Relaxed structures from a DFT study of these cases:
- a single Cu adatom on bare C54-TiSi2(001)
- a 2-atom Cu cluster on bare C54-TiSi2(001)
- a 3-atom Cu cluster on bare C54-TiSi2(001)

They can include metastable forms and reference structures, such as a clean host or a free molecule. Learned potentials proposed many of the starting structures, and made any amorphous part.

A slab (CuSi64Ti32), relaxed in r2SCAN+rVV10 with the first 48 atoms held:
97
Lattice="12.5473 0 0 -1.763 12.492 0 0 0 25" pbc="T T F"
Si 4.962 0.254 2
Ti 2.242 0.781 2
Si 12.07 1.307 2
Si 9.447 1.816 2
Ti 6.727 2.342 2
Si 4.008 2.869 2
Si 1.384 3.377 2
Ti 11.212 3.904 2
Si 8.493 4.43 2
Si 5.869 4.938 2
Ti 3.15 5.465 2
Si 0.43 5.992 2
Si 10.354 6.5 2
Ti 7.634 7.027 2
Si 4.915 7.553 2
Si 2.292 8.062 2
Ti -0.428 8.588 2
Si 9.4 9.115 2
Si 6.776 9.623 2
Ti 4.057 10.15 2
Si 1.338 10.676 2
Si -1.286 11.184 2
Ti 8.542 11.711 2
Si 5.822 12.238 2
Ti 0 0 4.127
Si 9.828 0.527 4.127
Si 7.204 1.035 4.127
Ti 4.485 1.562 4.127
Si 1.765 2.088 4.127
Si 11.689 2.596 4.127
Ti 8.97 3.123 4.127
Si 6.25 3.65 4.127
Si 3.627 4.158 4.127
Ti 0.907 4.684 4.127
Si 10.735 5.211 4.127
Si 8.111 5.719 4.127
Ti 5.392 6.246 4.127
Si 2.673 6.773 4.127
Si 0.049 7.281 4.127
Ti 9.877 7.807 4.127
Si 7.158 8.334 4.127
Si 4.534 8.842 4.127
Ti 1.814 9.369 4.127
Si -0.905 9.896 4.127
Si 9.019 10.404 4.127
Ti 6.299 10.93 4.127
Si 3.58 11.457 4.127
Si 0.956 11.965 4.127
Si 1.064 0.93 6.178
Si 8.095 2.042 6.214
Si 5.237 2.739 6.206
Ti 2.64 3.118 6.213
Si -0.113 3.616 6.234
Si 4.503 5.133 6.173
Si 8.949 6.788 6.197
Si 6.401 7.302 6.248
Si 3.599 0.572 6.335
Ti 10.686 1.614 6.274
Si 9.84 4.213 6.323
Si 1.858 5.658 6.339
Si 0.935 8.278 6.282
Si 10.823 8.857 6.268
Ti 8.098 9.372 6.278
Si 5.367 9.886 6.267
Si 2.772 10.357 6.302
Ti 0.061 10.923 6.293
Si 9.873 11.555 6.318
Si 7.235 11.915 6.295
Ti 6.284 0.017 6.388
Ti 7.166 4.651 6.377
Ti -0.859 6.185 6.446
Ti 3.667 7.711 6.402
Cu 0.669 2.186 8.031
Si 6.462 2.268 8.078
Si 5.709 6.049 8.216
Ti 3.349 4.74 8.31
Si 11.416 0.429 8.439
Ti 8.598 0.757 8.4
Si 3.196 1.798 8.408
Si 8.492 3.385 8.399
Si 0.798 4.506 8.442
Ti 9.173 5.79 8.388
Si 11.092 7.816 8.422
Ti 6.009 8.6 8.397
Si 0.514 9.479 8.372
Ti 10.488 10.321 8.393
Si 5.216 11.009 8.425
Ti 2.146 11.669 8.434
Si -0.412 12.395 8.412
Ti 10.99 3.431 8.466
Ti 1.374 7.022 8.464
Si 3.163 9.24 8.465
Si 7.806 10.725 8.468
Si 8.635 8.522 8.752
Si 3.868 7.134 9.232
Si 5.983 0.385 9.365
Si 11.589 5.768 9.366

A slab (CuSi64Ti32), relaxed in RPBE with the first 48 atoms held:
97
Lattice="12.5473 0 0 -1.763 12.492 0 0 0 25" pbc="T T F"
Si 4.962 0.254 2
Ti 2.242 0.781 2
Si 12.07 1.307 2
Si 9.447 1.816 2
Ti 6.727 2.342 2
Si 4.008 2.869 2
Si 1.384 3.377 2
Ti 11.212 3.904 2
Si 8.493 4.43 2
Si 5.869 4.938 2
Ti 3.15 5.465 2
Si 0.43 5.992 2
Si 10.354 6.5 2
Ti 7.634 7.027 2
Si 4.915 7.553 2
Si 2.292 8.062 2
Ti -0.428 8.588 2
Si 9.4 9.115 2
Si 6.776 9.623 2
Ti 4.057 10.15 2
Si 1.338 10.676 2
Si -1.286 11.184 2
Ti 8.542 11.711 2
Si 5.822 12.238 2
Ti 0 0 4.127
Si 9.828 0.527 4.127
Si 7.204 1.035 4.127
Ti 4.485 1.562 4.127
Si 1.765 2.088 4.127
Si 11.689 2.596 4.127
Ti 8.97 3.123 4.127
Si 6.25 3.65 4.127
Si 3.627 4.158 4.127
Ti 0.907 4.684 4.127
Si 10.735 5.211 4.127
Si 8.111 5.719 4.127
Ti 5.392 6.246 4.127
Si 2.673 6.773 4.127
Si 0.049 7.281 4.127
Ti 9.877 7.807 4.127
Si 7.158 8.334 4.127
Si 4.534 8.842 4.127
Ti 1.814 9.369 4.127
Si -0.905 9.896 4.127
Si 9.019 10.404 4.127
Ti 6.299 10.93 4.127
Si 3.58 11.457 4.127
Si 0.956 11.965 4.127
Si 1.032 0.97 6.244
Si 5.262 2.709 6.24
Ti 2.646 3.114 6.237
Si 4.498 5.128 6.213
Si 8.964 6.781 6.201
Ti 10.684 1.609 6.293
Si 8.063 2.073 6.274
Si -0.104 3.596 6.285
Si 6.392 7.293 6.283
Si 0.922 8.292 6.331
Si 10.823 8.863 6.308
Ti 8.106 9.363 6.326
Si 5.375 9.879 6.307
Si 2.773 10.355 6.339
Ti 0.059 10.932 6.311
Si 7.231 11.925 6.336
Ti 6.276 0.025 6.439
Si 3.59 0.569 6.367
Si 9.835 4.207 6.367
Ti 7.162 4.657 6.374
Si 1.848 5.661 6.388
Ti 3.663 7.707 6.432
Si 9.863 11.565 6.366
Ti -0.868 6.191 6.489
Cu 0.758 2.207 8.217
Si 6.334 2.243 8.24
Si 5.75 5.994 8.295
Ti 3.337 4.708 8.384
Ti 9.046 5.83 8.434
Si 0.5 9.536 8.443
Si 11.422 0.47 8.525
Ti 8.57 0.771 8.483
Si 3.357 1.838 8.465
Si 8.401 3.398 8.471
Ti 10.94 3.376 8.537
Si 0.739 4.544 8.539
Ti 1.363 7.039 8.549
Si 11.079 7.822 8.486
Ti 6.023 8.573 8.466
Si 3.179 9.216 8.517
Ti 10.465 10.338 8.481
Si 7.786 10.738 8.531
Si 5.172 10.991 8.497
Ti 2.184 11.668 8.515
Si -0.366 12.36 8.491
Si 8.634 8.539 8.883
Si 3.887 7.107 9.334
Si 11.486 5.753 9.487
Si 6.028 0.342 9.594

A slab (CuSi64Ti32), relaxed in PBEsol with the first 48 atoms held:
97
Lattice="12.5473 0 0 -1.763 12.492 0 0 0 25" pbc="T T F"
Si 4.962 0.254 2
Ti 2.242 0.781 2
Si 12.07 1.307 2
Si 9.447 1.816 2
Ti 6.727 2.342 2
Si 4.008 2.869 2
Si 1.384 3.377 2
Ti 11.212 3.904 2
Si 8.493 4.43 2
Si 5.869 4.938 2
Ti 3.15 5.465 2
Si 0.43 5.992 2
Si 10.354 6.5 2
Ti 7.634 7.027 2
Si 4.915 7.553 2
Si 2.292 8.062 2
Ti -0.428 8.588 2
Si 9.4 9.115 2
Si 6.776 9.623 2
Ti 4.057 10.15 2
Si 1.338 10.676 2
Si -1.286 11.184 2
Ti 8.542 11.711 2
Si 5.822 12.238 2
Ti 0 0 4.127
Si 9.828 0.527 4.127
Si 7.204 1.035 4.127
Ti 4.485 1.562 4.127
Si 1.765 2.088 4.127
Si 11.689 2.596 4.127
Ti 8.97 3.123 4.127
Si 6.25 3.65 4.127
Si 3.627 4.158 4.127
Ti 0.907 4.684 4.127
Si 10.735 5.211 4.127
Si 8.111 5.719 4.127
Ti 5.392 6.246 4.127
Si 2.673 6.773 4.127
Si 0.049 7.281 4.127
Ti 9.877 7.807 4.127
Si 7.158 8.334 4.127
Si 4.534 8.842 4.127
Ti 1.814 9.369 4.127
Si -0.905 9.896 4.127
Si 9.019 10.404 4.127
Ti 6.299 10.93 4.127
Si 3.58 11.457 4.127
Si 0.956 11.965 4.127
Si 1.062 0.917 6.184
Si 8.095 2.033 6.205
Si 5.23 2.726 6.202
Ti 2.649 3.104 6.221
Si -0.081 3.596 6.233
Si 4.521 5.165 6.156
Si 6.391 7.31 6.239
Ti 8.086 9.392 6.234
Si 3.603 0.543 6.31
Ti 10.688 1.611 6.279
Si 9.859 4.207 6.308
Si 1.879 5.649 6.337
Si 8.94 6.825 6.255
Si 0.942 8.279 6.285
Si 10.807 8.855 6.253
Si 5.368 9.887 6.251
Si 2.76 10.366 6.288
Ti 0.057 10.908 6.277
Si 9.876 11.537 6.301
Si 7.223 11.919 6.3
Ti 6.276 0.036 6.386
Ti 7.176 4.651 6.402
Ti -0.844 6.174 6.434
Ti 3.66 7.718 6.38
Cu 0.705 2.132 8.065
Si 6.462 2.313 8.088
Si 5.822 6.057 8.225
Ti 3.434 4.709 8.277
Si 11.4 0.382 8.416
Ti 8.582 0.751 8.395
Si 3.262 1.766 8.387
Si 8.549 3.348 8.374
Ti 11.055 3.424 8.43
Si 0.903 4.455 8.447
Ti 9.287 5.721 8.404
Ti 1.395 7.016 8.448
Si 11.142 7.794 8.404
Ti 5.981 8.621 8.388
Si 3.191 9.234 8.439
Si 0.514 9.508 8.372
Ti 10.444 10.279 8.381
Si 7.795 10.672 8.447
Si 5.196 11.027 8.399
Ti 2.157 11.652 8.42
Si -0.399 12.31 8.411
Si 8.611 8.357 8.522
Si 3.9 7.105 9.163
Si 5.946 0.414 9.332
Si 11.682 5.741 9.326

A slab (Cu2Si64Ti32), relaxed in r2SCAN+rVV10 with the first 48 atoms held:
98
Lattice="12.5473 0 0 -1.763 12.492 0 0 0 25" pbc="T T F"
Si 4.962 0.254 2
Ti 2.242 0.781 2
Si 12.07 1.307 2
Si 9.447 1.816 2
Ti 6.727 2.342 2
Si 4.008 2.869 2
Si 1.384 3.377 2
Ti 11.212 3.904 2
Si 8.493 4.43 2
Si 5.869 4.938 2
Ti 3.15 5.465 2
Si 0.43 5.992 2
Si 10.354 6.5 2
Ti 7.634 7.027 2
Si 4.915 7.553 2
Si 2.292 8.062 2
Ti -0.428 8.588 2
Si 9.4 9.115 2
Si 6.776 9.623 2
Ti 4.057 10.15 2
Si 1.338 10.676 2
Si -1.286 11.184 2
Ti 8.542 11.711 2
Si 5.822 12.238 2
Ti 0 0 4.127
Si 9.828 0.527 4.127
Si 7.204 1.035 4.127
Ti 4.485 1.562 4.127
Si 1.765 2.088 4.127
Si 11.689 2.596 4.127
Ti 8.97 3.123 4.127
Si 6.25 3.65 4.127
Si 3.627 4.158 4.127
Ti 0.907 4.684 4.127
Si 10.735 5.211 4.127
Si 8.111 5.719 4.127
Ti 5.392 6.246 4.127
Si 2.673 6.773 4.127
Si 0.049 7.281 4.127
Ti 9.877 7.807 4.127
Si 7.158 8.334 4.127
Si 4.534 8.842 4.127
Ti 1.814 9.369 4.127
Si -0.905 9.896 4.127
Si 9.019 10.404 4.127
Ti 6.299 10.93 4.127
Si 3.58 11.457 4.127
Si 0.956 11.965 4.127
Si 0.048 3.479 6.244
Si 9.799 4.279 6.218
Si 10.811 8.829 6.231
Ti 8.058 9.397 6.218
Si 2.734 10.43 6.245
Ti 0.023 10.918 6.231
Si 9.835 11.465 6.231
Ti 4.541 12.473 6.247
Si 3.548 0.541 6.254
Si 0.944 1.005 6.286
Si 8.013 2.057 6.286
Si 5.482 2.529 6.294
Ti 7.191 4.695 6.343
Si 4.5 5.175 6.285
Si 1.867 5.791 6.256
Si 8.923 6.861 6.269
Si 6.288 7.31 6.277
Ti 3.59 7.82 6.322
Si 0.87 8.342 6.276
Si 5.347 9.934 6.297
Si 7.253 11.949 6.299
Ti 10.741 1.58 6.375
Ti 2.705 3.126 6.36
Ti -0.88 6.224 6.381
Cu 11.134 3.857 8.06
Cu 0.937 4.685 8.078
Si 8.732 3.207 8.315
Si 11.233 0.008 8.384
Si 3.385 1.705 8.409
Ti 5.164 3.824 8.386
Ti 9.239 5.675 8.428
Si 6.493 6.144 8.378
Si 3.963 6.159 8.439
Si 11.125 7.762 8.388
Si 8.483 8.254 8.432
Ti 5.782 8.63 8.407
Si 3.128 9.329 8.352
Si 0.504 9.61 8.369
Ti 10.358 10.145 8.354
Si 7.664 10.586 8.447
Si 4.84 11.214 8.45
Ti 2.191 11.71 8.384
Si -0.46 12.162 8.365
Ti 8.462 0.66 8.459
Si 5.836 1.134 8.52
Ti 0.602 2.155 8.525
Ti 1.477 7.165 8.456
Si 2.738 3.825 9.114
Si -0.734 5.768 9.266
Si 10.613 1.991 9.363

A slab (Cu2Si64Ti32), relaxed in RPBE with the first 48 atoms held:
98
Lattice="12.5473 0 0 -1.763 12.492 0 0 0 25" pbc="T T F"
Si 4.962 0.254 2
Ti 2.242 0.781 2
Si 12.07 1.307 2
Si 9.447 1.816 2
Ti 6.727 2.342 2
Si 4.008 2.869 2
Si 1.384 3.377 2
Ti 11.212 3.904 2
Si 8.493 4.43 2
Si 5.869 4.938 2
Ti 3.15 5.465 2
Si 0.43 5.992 2
Si 10.354 6.5 2
Ti 7.634 7.027 2
Si 4.915 7.553 2
Si 2.292 8.062 2
Ti -0.428 8.588 2
Si 9.4 9.115 2
Si 6.776 9.623 2
Ti 4.057 10.15 2
Si 1.338 10.676 2
Si -1.286 11.184 2
Ti 8.542 11.711 2
Si 5.822 12.238 2
Ti 0 0 4.127
Si 9.828 0.527 4.127
Si 7.204 1.035 4.127
Ti 4.485 1.562 4.127
Si 1.765 2.088 4.127
Si 11.689 2.596 4.127
Ti 8.97 3.123 4.127
Si 6.25 3.65 4.127
Si 3.627 4.158 4.127
Ti 0.907 4.684 4.127
Si 10.735 5.211 4.127
Si 8.111 5.719 4.127
Ti 5.392 6.246 4.127
Si 2.673 6.773 4.127
Si 0.049 7.281 4.127
Ti 9.877 7.807 4.127
Si 7.158 8.334 4.127
Si 4.534 8.842 4.127
Ti 1.814 9.369 4.127
Si -0.905 9.896 4.127
Si 9.019 10.404 4.127
Ti 6.299 10.93 4.127
Si 3.58 11.457 4.127
Si 0.956 11.965 4.127
Ti 0.021 10.921 6.25
Si 3.547 0.538 6.292
Si 0.945 0.998 6.336
Si 8.015 2.062 6.326
Si 5.475 2.537 6.325
Si 0.049 3.494 6.289
Si 9.804 4.266 6.262
Si 4.488 5.182 6.326
Si 1.879 5.79 6.302
Si 8.92 6.855 6.307
Si 6.289 7.31 6.315
Ti 3.592 7.824 6.344
Si 0.869 8.353 6.325
Si 10.816 8.829 6.267
Ti 8.059 9.395 6.253
Si 5.344 9.929 6.33
Si 2.738 10.422 6.291
Si 9.833 11.467 6.271
Si 7.25 11.951 6.336
Ti 4.538 12.473 6.277
Ti 10.746 1.577 6.405
Ti 2.706 3.135 6.405
Ti 7.186 4.697 6.365
Ti -0.871 6.218 6.424
Cu 11.133 3.852 8.161
Cu 0.963 4.698 8.189
Si 8.656 3.213 8.408
Si 6.508 6.141 8.441
Si 11.108 7.751 8.45
Si 3.14 9.303 8.428
Ti 10.333 10.139 8.431
Si 11.241 0.025 8.454
Ti 8.458 0.664 8.541
Si 3.377 1.698 8.478
Ti 5.186 3.83 8.461
Ti 9.233 5.672 8.508
Si 3.923 6.152 8.511
Ti 1.47 7.201 8.548
Si 8.457 8.225 8.489
Ti 5.776 8.625 8.485
Si 0.47 9.673 8.455
Si 7.634 10.582 8.51
Si 4.865 11.208 8.504
Ti 2.215 11.711 8.463
Si -0.434 12.108 8.46
Si 5.851 1.175 8.552
Ti 0.607 2.133 8.614
Si 2.765 3.816 9.266
Si -0.738 5.782 9.413
Si 10.592 1.99 9.496

A slab (Cu2Si64Ti32), relaxed in PBEsol with the first 48 atoms held:
98
Lattice="12.5473 0 0 -1.763 12.492 0 0 0 25" pbc="T T F"
Si 4.962 0.254 2
Ti 2.242 0.781 2
Si 12.07 1.307 2
Si 9.447 1.816 2
Ti 6.727 2.342 2
Si 4.008 2.869 2
Si 1.384 3.377 2
Ti 11.212 3.904 2
Si 8.493 4.43 2
Si 5.869 4.938 2
Ti 3.15 5.465 2
Si 0.43 5.992 2
Si 10.354 6.5 2
Ti 7.634 7.027 2
Si 4.915 7.553 2
Si 2.292 8.062 2
Ti -0.428 8.588 2
Si 9.4 9.115 2
Si 6.776 9.623 2
Ti 4.057 10.15 2
Si 1.338 10.676 2
Si -1.286 11.184 2
Ti 8.542 11.711 2
Si 5.822 12.238 2
Ti 0 0 4.127
Si 9.828 0.527 4.127
Si 7.204 1.035 4.127
Ti 4.485 1.562 4.127
Si 1.765 2.088 4.127
Si 11.689 2.596 4.127
Ti 8.97 3.123 4.127
Si 6.25 3.65 4.127
Si 3.627 4.158 4.127
Ti 0.907 4.684 4.127
Si 10.735 5.211 4.127
Si 8.111 5.719 4.127
Ti 5.392 6.246 4.127
Si 2.673 6.773 4.127
Si 0.049 7.281 4.127
Ti 9.877 7.807 4.127
Si 7.158 8.334 4.127
Si 4.534 8.842 4.127
Ti 1.814 9.369 4.127
Si -0.905 9.896 4.127
Si 9.019 10.404 4.127
Ti 6.299 10.93 4.127
Si 3.58 11.457 4.127
Si 0.956 11.965 4.127
Si 0.053 3.485 6.239
Si 9.787 4.275 6.217
Si 10.8 8.836 6.226
Ti 8.062 9.397 6.217
Si 2.724 10.427 6.245
Ti 0.023 10.919 6.221
Si 9.848 11.46 6.227
Ti 4.533 12.473 6.242
Si 3.559 0.536 6.252
Si 0.939 0.997 6.284
Si 8.017 2.054 6.282
Si 5.468 2.544 6.286
Ti 7.185 4.692 6.337
Si 4.498 5.18 6.278
Si 1.871 5.79 6.263
Si 8.926 6.856 6.263
Si 6.278 7.317 6.263
Ti 3.59 7.823 6.307
Si 0.877 8.347 6.275
Si 5.359 9.927 6.283
Si 7.245 11.951 6.289
Ti 10.746 1.573 6.367
Ti 2.704 3.128 6.356
Ti -0.877 6.224 6.379
Cu 11.126 3.857 8.045
Cu 0.926 4.691 8.079
Si 8.631 3.225 8.331
Si 3.136 9.303 8.343
Ti 10.343 10.143 8.348
Si 11.247 0.017 8.376
Ti 8.465 0.669 8.449
Si 5.863 1.224 8.444
Si 3.361 1.694 8.41
Ti 5.15 3.854 8.378
Ti 9.248 5.665 8.416
Si 6.523 6.15 8.354
Si 3.951 6.209 8.412
Ti 1.451 7.177 8.449
Si 11.11 7.757 8.38
Si 8.469 8.207 8.398
Ti 5.787 8.622 8.396
Si 0.492 9.643 8.368
Si 7.63 10.599 8.417
Si 4.89 11.19 8.411
Ti 2.229 11.713 8.378
Si -0.427 12.145 8.369
Ti 0.584 2.15 8.505
Si 2.74 3.845 9.077
Si 10.581 2.008 9.317
Si -0.744 5.759 9.259

A slab (Cu3Si64Ti32), relaxed in r2SCAN+rVV10 with the first 48 atoms held:
99
Lattice="12.5473 0 0 -1.763 12.492 0 0 0 25" pbc="T T F"
Si 4.962 0.254 2
Ti 2.242 0.781 2
Si 12.07 1.307 2
Si 9.447 1.816 2
Ti 6.727 2.342 2
Si 4.008 2.869 2
Si 1.384 3.377 2
Ti 11.212 3.904 2
Si 8.493 4.43 2
Si 5.869 4.938 2
Ti 3.15 5.465 2
Si 0.43 5.992 2
Si 10.354 6.5 2
Ti 7.634 7.027 2
Si 4.915 7.553 2
Si 2.292 8.062 2
Ti -0.428 8.588 2
Si 9.4 9.115 2
Si 6.776 9.623 2
Ti 4.057 10.15 2
Si 1.338 10.676 2
Si -1.286 11.184 2
Ti 8.542 11.711 2
Si 5.822 12.238 2
Ti 0 0 4.127
Si 9.828 0.527 4.127
Si 7.204 1.035 4.127
Ti 4.485 1.562 4.127
Si 1.765 2.088 4.127
Si 11.689 2.596 4.127
Ti 8.97 3.123 4.127
Si 6.25 3.65 4.127
Si 3.627 4.158 4.127
Ti 0.907 4.684 4.127
Si 10.735 5.211 4.127
Si 8.111 5.719 4.127
Ti 5.392 6.246 4.127
Si 2.673 6.773 4.127
Si 0.049 7.281 4.127
Ti 9.877 7.807 4.127
Si 7.158 8.334 4.127
Si 4.534 8.842 4.127
Ti 1.814 9.369 4.127
Si -0.905 9.896 4.127
Si 9.019 10.404 4.127
Ti 6.299 10.93 4.127
Si 3.58 11.457 4.127
Si 0.956 11.965 4.127
Si 3.581 0.498 6.242
Si 1.046 0.956 6.197
Si 4.562 5.044 6.222
Ti 8.072 9.412 6.242
Si 2.754 10.361 6.235
Ti 0.03 10.927 6.227
Ti 4.554 12.443 6.234
Ti 10.75 1.599 6.257
Si 8.059 2.072 6.292
Si 5.458 2.515 6.29
Ti 2.727 3.107 6.348
Si -0.084 3.601 6.269
Si 9.862 4.172 6.309
Ti 7.17 4.687 6.326
Si 1.743 5.838 6.282
Si 8.891 6.831 6.283
Si 6.364 7.31 6.275
Si 0.867 8.351 6.288
Si 10.802 8.862 6.265
Si 5.362 9.885 6.277
Si 9.848 11.555 6.324
Si 7.249 11.973 6.297
Ti 11.645 6.231 6.411
Ti 3.625 7.748 6.373
Cu 0.726 2.13 8.127
Cu 3.222 5.424 8.073
Cu 0.839 4.614 8.199
Si 5.708 6.131 8.274
Si 11.431 0.402 8.432
Si 5.783 1.038 8.445
Si 3.268 1.534 8.415
Si 8.197 3.332 8.369
Ti 10.953 3.402 8.443
Ti 9.287 5.63 8.396
Si 11.027 7.784 8.436
Si 3.146 9.295 8.381
Si 0.414 9.656 8.368
Ti 10.35 10.268 8.406
Si 7.683 10.682 8.418
Si 4.984 11.122 8.373
Ti 2.229 11.638 8.354
Si -0.366 12.148 8.443
Ti 8.504 0.729 8.457
Ti 5.213 3.664 8.51
Ti 1.29 7.212 8.53
Si 8.51 8.242 8.483
Ti 5.889 8.664 8.451
Si 2.542 3.524 9.287
Si 11.71 5.755 9.282
Si 3.805 7.303 9.34
Si 6.943 2.237 10.035

A slab (Cu3Si64Ti32), relaxed in RPBE with the first 48 atoms held:
99
Lattice="12.5473 0 0 -1.763 12.492 0 0 0 25" pbc="T T F"
Si 4.962 0.254 2
Ti 2.242 0.781 2
Si 12.07 1.307 2
Si 9.447 1.816 2
Ti 6.727 2.342 2
Si 4.008 2.869 2
Si 1.384 3.377 2
Ti 11.212 3.904 2
Si 8.493 4.43 2
Si 5.869 4.938 2
Ti 3.15 5.465 2
Si 0.43 5.992 2
Si 10.354 6.5 2
Ti 7.634 7.027 2
Si 4.915 7.553 2
Si 2.292 8.062 2
Ti -0.428 8.588 2
Si 9.4 9.115 2
Si 6.776 9.623 2
Ti 4.057 10.15 2
Si 1.338 10.676 2
Si -1.286 11.184 2
Ti 8.542 11.711 2
Si 5.822 12.238 2
Ti 0 0 4.127
Si 9.828 0.527 4.127
Si 7.204 1.035 4.127
Ti 4.485 1.562 4.127
Si 1.765 2.088 4.127
Si 11.689 2.596 4.127
Ti 8.97 3.123 4.127
Si 6.25 3.65 4.127
Si 3.627 4.158 4.127
Ti 0.907 4.684 4.127
Si 10.735 5.211 4.127
Si 8.111 5.719 4.127
Ti 5.392 6.246 4.127
Si 2.673 6.773 4.127
Si 0.049 7.281 4.127
Ti 9.877 7.807 4.127
Si 7.158 8.334 4.127
Si 4.534 8.842 4.127
Ti 1.814 9.369 4.127
Si -0.905 9.896 4.127
Si 9.019 10.404 4.127
Ti 6.299 10.93 4.127
Si 3.58 11.457 4.127
Si 0.956 11.965 4.127
Si 1.029 0.979 6.24
Si 3.572 0.505 6.282
Ti 10.752 1.591 6.278
Si 8.06 2.071 6.334
Si 5.451 2.521 6.328
Si -0.069 3.585 6.315
Si 9.866 4.168 6.346
Si 4.562 5.061 6.263
Si 1.746 5.823 6.326
Si 8.896 6.83 6.311
Si 6.357 7.312 6.311
Si 0.87 8.35 6.332
Si 10.803 8.857 6.302
Ti 8.077 9.413 6.272
Si 5.361 9.889 6.318
Si 2.759 10.358 6.272
Ti 0.027 10.93 6.261
Si 7.251 11.973 6.33
Ti 4.548 12.45 6.267
Ti 2.722 3.115 6.39
Ti 7.171 4.687 6.354
Ti 3.623 7.75 6.402
Si 9.848 11.554 6.367
Ti 11.643 6.227 6.451
Cu 3.234 5.414 8.168
Cu 0.737 2.094 8.276
Cu 0.829 4.594 8.309
Si 8.161 3.333 8.442
Si 5.808 6.128 8.363
Si 3.125 9.274 8.449
Si 0.411 9.667 8.443
Si 4.989 11.139 8.444
Ti 2.237 11.638 8.424
Si 11.388 0.405 8.518
Ti 8.529 0.735 8.535
Si 5.811 1.028 8.533
Si 3.302 1.552 8.483
Ti 10.919 3.365 8.517
Ti 9.258 5.631 8.462
Si 11.031 7.775 8.503
Si 8.501 8.225 8.529
Ti 5.898 8.673 8.531
Ti 10.338 10.265 8.482
Si 7.682 10.688 8.477
Si -0.366 12.132 8.522
Ti 5.247 3.666 8.591
Ti 1.287 7.209 8.616
Si 11.681 5.739 9.409
Si 2.559 3.52 9.462
Si 3.832 7.297 9.458
Si 6.956 2.236 10.17

A slab (Cu3Si64Ti32), relaxed in PBEsol with the first 48 atoms held:
99
Lattice="12.5473 0 0 -1.763 12.492 0 0 0 25" pbc="T T F"
Si 4.962 0.254 2
Ti 2.242 0.781 2
Si 12.07 1.307 2
Si 9.447 1.816 2
Ti 6.727 2.342 2
Si 4.008 2.869 2
Si 1.384 3.377 2
Ti 11.212 3.904 2
Si 8.493 4.43 2
Si 5.869 4.938 2
Ti 3.15 5.465 2
Si 0.43 5.992 2
Si 10.354 6.5 2
Ti 7.634 7.027 2
Si 4.915 7.553 2
Si 2.292 8.062 2
Ti -0.428 8.588 2
Si 9.4 9.115 2
Si 6.776 9.623 2
Ti 4.057 10.15 2
Si 1.338 10.676 2
Si -1.286 11.184 2
Ti 8.542 11.711 2
Si 5.822 12.238 2
Ti 0 0 4.127
Si 9.828 0.527 4.127
Si 7.204 1.035 4.127
Ti 4.485 1.562 4.127
Si 1.765 2.088 4.127
Si 11.689 2.596 4.127
Ti 8.97 3.123 4.127
Si 6.25 3.65 4.127
Si 3.627 4.158 4.127
Ti 0.907 4.684 4.127
Si 10.735 5.211 4.127
Si 8.111 5.719 4.127
Ti 5.392 6.246 4.127
Si 2.673 6.773 4.127
Si 0.049 7.281 4.127
Ti 9.877 7.807 4.127
Si 7.158 8.334 4.127
Si 4.534 8.842 4.127
Ti 1.814 9.369 4.127
Si -0.905 9.896 4.127
Si 9.019 10.404 4.127
Ti 6.299 10.93 4.127
Si 3.58 11.457 4.127
Si 0.956 11.965 4.127
Si 3.58 0.498 6.243
Si 1.037 0.955 6.199
Si 8.944 6.804 6.239
Si 2.741 10.364 6.249
Ti 0.017 10.924 6.229
Ti 4.529 12.466 6.237
Ti 10.74 1.598 6.255
Si 8.045 2.08 6.276
Si 5.433 2.554 6.296
Si -0.073 3.588 6.265
Si 9.868 4.157 6.293
Ti 7.181 4.702 6.314
Si 4.596 5.106 6.253
Si 1.718 5.829 6.255
Si 6.293 7.314 6.269
Ti 3.591 7.787 6.329
Si 0.862 8.357 6.287
Si 10.781 8.86 6.254
Ti 8.076 9.421 6.257
Si 5.359 9.902 6.257
Si 9.86 11.549 6.308
Si 7.206 12.004 6.267
Ti 2.725 3.117 6.355
Ti 11.643 6.224 6.395
Cu 3.157 5.364 8.013
Cu 0.718 2.106 8.143
Cu 0.84 4.577 8.201
Si 8.189 3.342 8.348
Si 8.5 8.041 8.333
Si 7.654 10.81 8.345
Si 4.988 11.133 8.346
Si 11.378 0.372 8.419
Ti 8.479 0.762 8.436
Si 5.771 1.128 8.408
Si 3.26 1.529 8.426
Ti 10.954 3.387 8.413
Ti 9.345 5.596 8.378
Si 6.481 6.166 8.365
Si 11.08 7.768 8.417
Ti 5.935 8.695 8.406
Si 3.145 9.238 8.408
Si 0.414 9.661 8.38
Ti 10.311 10.233 8.379
Ti 2.244 11.641 8.363
Ti 5.263 3.8 8.488
Ti 1.332 7.194 8.501
Si -0.383 12.112 8.454
Si 4.05 7.161 9.04
Si 2.557 3.525 9.308
Si -0.8 5.727 9.269
Si 6.916 2.307 10.022
